Task: estimate the r²SCAN result for Ag1 Pt5 Sc6 [Immm].
Answer: reflectance (450 nm) 20 %, reflectance (550 nm) 45 %, reflectance (633 nm) 62 % and reflectance (650 nm) 65 %

Q: What does r²SCAN give for Na3 Rh1 S6 Ti2 [C2/m]?
A: The formation energy is -1.35 eV/atom.

Task: estimate the r2SCAN shifted to the HSE06 gap result for YSc3O6 [Ia-3].
Answer: onset of direct absorption at 10 per μm 6.46 eV, direct absorption at 589 nm 0.00 per μm and efficiency of an ideal solar cell 0.5 μm thick by direct absorption 0.0 %

Task: estimate the r2SCAN+U result for I6 In2 Np1 Rb1 [R3].
Answer: nearest neighbours (Np–I) 3.12 Å, nearest neighbours (In–I) 3.43 Å and nearest neighbours (Rb–I) 3.62 Å

Q: What does r²SCAN give for L21 Pd2ZrSn?
A: The reflectance (450 nm) is 42 %, the reflectance (550 nm) is 42 %, the reflectance (633 nm) is 44 % and the reflectance (650 nm) is 44 %.

Task: estimate the r2SCAN+rVV10 shifted to the HSE06 gap result for C9H6CrO3 [P21/m].
Answer: refractive index at long wavelengths 1.92, electronic permittivity 3.70, refractive index at 589 nm 2.00, birefringence at long wavelengths 0.103, birefringence at 589 nm 0.148 and Abbe number 17

Task: estimate the r2SCAN+rVV10 result for C16H15IN2 [P-1].
Answer: hole mass (at 19° from the normal to the ab plane) 5.1 m_e, hole mass (at 17° from [1−10]) 14 m_e and hole mass (at 11° from [110]) 33 m_e

Q: What does r²SCAN give for F6 Pd1 Ru1 [R-3]?
A: The hole mass (in the ab plane) is 3.4 m_e and the hole mass (along c) is 2.5 m_e.

Q: What does HSE06 give for Br1 S4 V1 [C2/c]?
A: The calculated band gap is 0.50 eV.

Q: What does HSE06 give for C12H14CdCl2N2 [P21/c]?
A: The calculated least direct gap is 5.00 eV and the calculated band gap with spin-orbit coupling is 4.73 eV.

Q: What does r2SCAN+U give for Al1 Fe1 O3 [Pnma]?
A: The hole mass (along b) is 3.7 m_e, the hole mass (along c) is 4.1 m_e and the hole mass (along a) is 6.2 m_e.

Task: estimate the r²SCAN result for Dy1 Ni1 Sb2 [P4/nmm].
Answer: permittivity at 633 nm (ε1) -2.0 and permittivity at 633 nm (ε2) 8.9

Q: What does r²SCAN give for Rb2RaTa2O7 [I4/mmm]?
A: The mean Bader charge (Rb) is 0.85 e, the mean Bader charge (Ra) is 1.61 e, the mean Bader charge (Ta) is 2.96 e and the mean Bader charge (O) is -1.32 e.

Task: estimate the r2SCAN+rVV10 result for C14H34CuN4O18S2 [P-1].
Answer: volume 8.7 Å³/atom

Q: What does r²SCAN give for Au5 Ba6 Ge1 [Cmmm]?
A: The field gradient Vzz (Ge) is -3.21 ×10²¹ V/m², the field gradient's asymmetry (Ge) is 0.43, the quadrupole coupling size (Ge) is 15.2 MHz and the highest NQR line (Ge) is 2.50 MHz.

Q: What does r²SCAN give for Mg1 Nb1 Ru2 [P4/mmm]?
A: The volume is 15.4 Å³/atom.